DFT results

Q: What does r²SCAN give for a neutral vacancy on the carbon sublattice in SnSi3CGe3 in Pmm2 (32-atom cell)?
A: The electronic DOS in a window of about ±0.4 eV centered on the Fermi energy is 0.212 states/eV per atom.

Q: What does mBEEF give for a neutral vacancy on the palladium sublattice (site 2 of 2) in InPd3Nb12 in Pmmm (32-atom cell, from the pure elements) (remark: doubtful: it includes the strain energy of another functional's geometry)?
A: The E_f is 4.1 eV.

Task: estimate the PET-MAD-S 1.6 (machine-learned potential) result for Bi2AuCa in P4/nmm.
Answer: elastic stiffness coefficient c44 12.86 GPa, ν (Hill average) 0.351, longitudinal acoustic velocity (polycrystalline average) 2.643 km/s, transverse elastic wave velocity in the polycrystal 1.266 km/s and ΘD (elastic) 141.2 K

Q: What does r²SCAN give for the CoIr2Sc3(10-10) surface in P-3m1 (3.9 Å film) (remark: doubtful)?
A: The electron work function is 2.4 eV.

Q: What does LDA give for the ordered CoGa0.2Al0.8(110) surface in P4/mmm (6.0 Å film)?
A: The electron work function is 5.0 eV.

Task: estimate the PBEsol result for Pd3Fe8Mn in Pmmm.
Answer: atomic volume 13 Å^3/atom

Q: What does r2SCAN+SOC give for Pt4Ru4Mo4W3Ta in Immm?
A: The electronic DOS in a window of about ±0.4 eV centered on the Fermi energy is 0.591 states/eV per atom.

Task: estimate the r2SCAN+rVV10 result for chlorine at the selenium position (next to 3 Cr and 1 Mn) in MnCr4AgSe8 in I-4m2 (1 in 16).
Answer: electronic DOS in a window of about ±0.4 eV centered on the Fermi energy 0.195 states/eV per atom, spin polarisation in the vicinity of the Fermi level 74.55 %, net spin magnetization integrated over the cell 33 Bohr magnetons and largest on-site spin moment 4.402 Bohr magnetons

Task: estimate the AM05 result for a neutral vacancy on the carbon sublattice (next to 6 V) in VNbCSn in P-3m1 (32-atom cell).
Answer: electronic DOS in a window of about ±0.4 eV centered on the Fermi energy 0.599 states/eV per atom

Task: estimate the LDA result for the GaIrFe(10-10) surface in P-62m (16.4 Å film).
Answer: net magnetization 1.0 μB per atom

Task: estimate the HSE06 result for a neutral cadmium antisite on the strontium site in CdSrRb2As2 in P-4m2 (24-atom cell, from the pure elements) (remark: doubtful: it includes the strain energy of another functional's geometry).
Answer: E_f 1.5 eV

Task: estimate the r²SCAN result for a sheet of UO2F2 in R-3m (2 layers).
Answer: ionization energy 9.2 eV

Task: estimate the optB88-vdW result for the (110) surface of IrInO4 in I41md (9.3 Å film) (remark: doubtful: it includes the strain energy of another functional's geometry).
Answer: E_surf 1.3 J/m²

Task: estimate the optPBE-vdW result for Pt3NiNb8 in C2/m.
Answer: enthalpy of formation -0.4 eV atom⁻¹

Task: estimate the optB88-vdW result for hafnium at the niobium position in NbTi3Ge8 in C222 (1 in 4).
Answer: electronic DOS in a window of about ±0.4 eV centered on the Fermi energy 0.341 states/eV per atom

Q: What does HSE06 give for the ZnNiHf2N(100) surface in P4/nmm (13.6 Å film)?
A: The computed band-gap energy is 0.0 eV.

Q: What does PBEsol give for a neutral Ta vacancy in TiTaAl4 in I-4m2 (24-atom cell)?
A: The electronic DOS in a window of about ±0.4 eV centered on the Fermi energy is 0.438 states/eV per atom.

Q: What does r2SCAN+D3(BJ) give for a two-dimensional (2D) nanosheet of ordered W0.5Mo0.5STe in P2/m (1 layer) (remark: doubtful)?
A: The ionization energy is 4.5 eV.

Q: What does PBEsol give for a neutral vacancy on the palladium sublattice (next to 3 Au, 6 Pd and 3 Zn) in Zn2Au2Pd5 in C2/m (36-atom cell)?
A: The electronic DOS in a window of about ±0.4 eV centered on the Fermi energy is 0.519 states/eV per atom.

Task: estimate the HISS result for 3R-copper indium oxide.
Answer: computed largest gap near EF 2.675 eV and computed highest occupied to lowest unoccupied eigenvalue gap 2.675 eV

Task: estimate the r²SCAN result for Ni2SnO4 in Fd-3m.
Answer: enthalpy of formation -1.4 eV atom⁻¹

Task: estimate the PBEsol result for the (100) surface of SrIrCoSi2 in I-4m2 (6.0 Å film).
Answer: E_surf 1.7 J/m²

Task: estimate the LDA result for the (100) surface of Ag2CdSiS4 in I-42m (8.3 Å film) (remark: doubtful: it includes the strain energy of another functional's geometry).
Answer: E_surf 0.9 J/m²

Q: What does PBEsol give for the Ni2PdCoFe4(100) surface in I4mm (3.6 Å film)?
A: The electronic DOS in a window of about ±0.2 eV centered on the Fermi energy is 1.083 states/eV per atom, the spin polarisation in the vicinity of the Fermi level is -64.97 % and the largest on-site spin moment is 2.962 Bohr magnetons.

Task: estimate the r²SCAN result for a two-dimensional (2D) nanosheet of alpha-zirconium diiodide (1 layer).
Answer: electron affinity (EA) 3.8 eV

Q: What does SevenNet-l3i5 (machine-learned potential) give for Ir4P3N5 in P1?
A: The enthalpy of formation is 0.1 eV atom⁻¹.

Task: estimate the optPBE-vdW result for Pd3Zr3GeSi2 in Imm2.
Answer: strong-absorption onset (α = 10 μm⁻¹) 1.491 eV, reflectivity R(λ = 589 nm) 52.54 %, n(589 nm) 5.273, imaginary refractive index (589 nm) 2.256, n(193 nm) 1.590 and imaginary refractive index (193 nm) 2.986

Q: What does OFR2 give for W2RuPt in I4/mmm?
A: The electronic DOS in a window of about ±0.4 eV centered on the Fermi energy is 0.502 states/eV per atom.

Q: What does HSE06 give for the ZnAgPdCa(11-20) surface in R3m (4.4 Å film)?
A: The electronic DOS in a window of about ±0.2 eV centered on the Fermi energy is 0.289 states/eV per atom.

Q: What does r²SCAN give for mercury at the zinc position in ZnRh4Zr2Sc in R-3m (1 in 4)?
A: The unit-cell edge length a is 4.527 angstrom, the lattice parameter c is 22.24 angstrom, the mean dopant–neighbour distance over the 14 closest atoms is 2.982 angstrom and the relative change in mean atomic volume is 1.060 %.

Task: estimate the BEEF-vdW result for iridium at the vanadium position in CV2 in P-3m1 (1 in 18) (remark: doubtful: it includes the strain energy of another functional's geometry).
Answer: ΔE_sub 0.8 eV

Q: What does HSE06 give for silicon at the arsenic position (12-fold site) in Mg5Ca2As3N2 in I4/mmm (1 in 12)?
A: The ΔE_sub is 2.1 eV.